When atomic O adsorbed on bare amorphous InGaZnO4 (0.86/nm² coverage) is calculated with r2SCAN+rVV10 (remark: one small patch, and a learned potential made the glass; a bond of the surface opens), the shortest bond from adsorbate O to surface Zn is 2.13 Å, the shortest bond from adsorbate O to surface In is 2.05 Å and the shortest bond from adsorbate O to surface O is 1.49 Å.
When O2 adsorbed on bare wurtzite-phase ZnO(10-10) (undissociated, 0.75 molecules/nm²) is calculated with r2SCAN+rVV10, the shortest bond from adsorbate O to surface Zn is 2.40 Å and the largest change in O-O bond length on adsorption is 0.003 Å.
We ran r2SCAN+rVV10 on atomic O adsorbed on bare zinc-blende ZnS(110) (coverage 0.82 per nm²) (remark: a bond of the surface opens) and found that its shortest bond from adsorbate O to surface Zn is 1.87 Å and its shortest bond from adsorbate O to surface S is 1.63 Å.